DFT results

With r2SCAN+SOC, we obtain for CaLaCu2As2 [P-3m1] (remark: doubtful: the average over energy may be far from the value at the Fermi level itself, and can even change the other way) a DOS within ~0.2 eV of EF of 0.310 states/eV per atom.

Calculations on Sn2AlMgBa [#119] (+2.25% shear deformation between [001] and [100]) with r²SCAN yield a calculated band-gap energy of 0.0 eV.

Calculations on AlAuS2 [#15] with HSE yield a calculated Eg^dir of 2.068 eV.

Calculations on cubic iron(II,III) oxide (under 20 GPa pressure) with HSE yield a calculated band-gap energy of 0.0 eV.